Computed values

added Al atom in a-Al2SiO5, charge state +1, E_F at midgap, averaged over the lowest-energy site of each cell by r2SCAN (remark: not checked against measurements; a learned potential made the glass) => formation energy with μ_Al = E(bulk Al) -0.31 eV, solution energy relative to a free Al atom -3.90 eV
zinc-blende gallium phosphide [F-43m, no. 216], germanium atom occupying a phosphorus lattice site (Ge(P)), q = -1 by r2SCAN => distance between Ge and its 4 nearest Ga neighbours 2.37 Å, stretching force constant between germanium and each of its 4 nearest gallium atoms 8.4 eV/Å²
V_O in a-InGaZnO4 (cooling rate 270 K/ps), first shell of O site = 2 In + 1 Ga + 1 Zn, mean, n = 3 sites by HSE06 (remark: a learned potential made the glass; not checked against measurements; the RPA puts such levels lower in energy; some of its traps are shallow in r2SCAN, and may ionise in a larger cell) => (+2/0) charge transition level below the CBM -0.26 eV, (+2/0) charge transition level below the conduction band minimum, after any downhill hop in each charge state -0.01 eV, depth of the +2/0 charge-transition level below the conduction-band minimum, same site for both charge states 0.04 eV
reaction PFCl2⁺(g) → PCl2(g) + F⁺(g) by ωB97M-V//ωB97X-D3(BJ) (remark: not checked against measurements) => reaction energy for dissociation at 0 K 12.31 eV
B-niobium pentoxide, tantalum in an interstitial position (Ta(i)) by r2SCAN with HSE06 band edges (remark: a lower state may be missing; a charge may not be stable; a further charge may be stable; the guest may have taken a host atom's site) => lower end of the stable charge-state range 1 e
ethanethiol adsorbed on clean W(110), molecular adsorbate, areal density 0.88 nm⁻² by rev-vdW-DF2 (remark: at best metastable, as a reacted form is lower in r2SCAN+rVV10) => min. d(S–W), adsorbate S to surface W 2.44 Å
HBr on non-crystalline HfO2 with 6.7 F per nm², coverage 0.84 per nm², reacted: split into Br (on Hf) and H (on O), 1 Br-H bond opened by ωB97M-V//r2SCAN+rVV10 (remark: not checked against measurements; one small patch, and a learned potential made the glass; the surface is metastable, as it has a lower form; other products may be lower) => energy change on reactive adsorption of the gas-phase molecule (negative if exothermic) -1.49 eV
amorphous InGaO_x (In/Ga = 1/2), O atom (bonded to 1 In and 2 Ga; 2.72 Å from the defect) at an O vacancy holding two H (charge +2; as one H on metal and a hydroxyl; the missing O was bonded to 1 In and 2 Ga; nearest metals Ga at 1.8 Å, In at 2.1 Å, Ga at 2.2 Å, In at 3.3 Å and Ga at 3.6 Å) by HSE06 on r2SCAN geometries (remark: such values missed their lab check; a learned potential made the glass; the structure isn't a minimum in HSE06) => ¹⁷O NMR quadrupolar coupling parameter C_Q 5.45 MHz
buckled-dimer p(2×2) phase of the clean Si0.5Ge0.5 (100) face, reaction PH2(tBu) → PH2* + tBu* (PH2(tBu) = (tert-butyl)phosphine), slab cell with a surface area of 1.22 nm² by optB88-vdW//r2SCAN+rVV10 (remark: r2SCAN+rVV10 missed its lab check on barriers; a lower path may exist; one random arrangement of the alloy) => barrier height measured from the adsorbed state 2.48 eV, apparent barrier (transition state vs. separated reactants) 0.87 eV
surface reaction CH3C_ads → CH3_ads + C_ads at the Al-terminated (100) surface of RuAl by harmonic transition-state theory on RPBE//rev-vdW-DF2 => log10 k_fwd (s⁻¹) at 200 °C 1.5, log10 k_fwd (s⁻¹) at 300 °C 3.6, log10 k_fwd (s⁻¹) at 400 °C 5.2, log10 k_b (s⁻¹ per site, unit coverages) at 300 °C -0.3
SiH4 adsorbed on hydroxylated monoclinic ZrO2(001) with 7.5 × 10¹⁴ bridging OH per cm², molecular adsorbate, areal density 0.93 nm⁻² by ωB97M-V//r2SCAN+rVV10 (remark: not checked against measurements) => E_slab+ads − E_slab − E_ads,free -0.36 eV
Si-Si bond cleavage in SiH2(OH)-SiF3 (a cluster model of silicon) by F⁻ in aqueous solution, 1 M etchant, 3 more waters treated explicitly, associative channel by DLPNO-CCSD(T)/CBS//B3LYP-D4 plus ωB97M-V/SMD solvation (remark: this method missed its lab check; the change with temperature is unreliable) => lg(k/s⁻¹) per bond from Eyring theory at 80 °C and c(etchant) = 1 mol/L 5.8
amorphous GaZnO_x (Ga/Zn = 1/1), O atom (bonded to 1 Ga and 3 Zn; 2.89 Å from the defect) at an O vacancy holding one H (charge +1; as H on metal; the missing O was bonded to 3 Ga; nearest metals Ga at 1.7 Å, Ga at 2.0 Å, Ga at 2.7 Å, Zn at 3.2 Å and Zn at 3.2 Å) by LAK on r2SCAN geometries (remark: such values missed their lab check; a learned potential made the glass) => ¹⁷O NMR quadrupolar coupling parameter C_Q 2.69 MHz
Gd,F-codoped monoclinic HfO2 (P21/c) with Gd on 3.12% of cation sites and F on 1.56% of anion sites, σ = 0, single SQS configuration, Hf31GdO63F by LDA => average clamped static dielectric constant 17.3, lowest principal static dielectric constant at constant strain 14.2, intermediate principal value of the clamped static dielectric tensor 18.0, ε_max^S (static, largest principal value) 19.8
NiCl2 surface with (10-14) orientation, reaction Ni* + 2 Cl* + 2 N2H4(g) → Ni vacancy + NiCl2(N2H4)2(g) at a top Ni atom (originally bonded to 5 Cl), A = 1.44 nm² per surface cell by rev-vdW-DF2//r2SCAN+rVV10 (remark: not checked against measurements; another spin state is close in energy) => overall reaction energy, normalised to the number of atoms removed -0.24 eV
Al-doped rutile TiO2 with 2 Al replacing Ti and 1 O vacancy per 8 formula units, lowest arrangement found, (100) film clamped to the lattice of RuO2, space group Cm, the ideal rutile cell's axes by LDA (remark: not checked against measurements; functionals give different space groups; undoped rutile TiO2 comes out much too soft; includes local shifts around the defects) => mean Ti polar displacement along the a axis 0.035 Å, mean polar off-centring of titanium along the b axis 0.035 Å, site-averaged Ti polar displacement δ_c 0.096 Å